Computed values

NaAgTe (Pnma, #62)
functional: DD-r²SCANH with spin-orbit coupling
calculated electronic band gap: 1.35 eV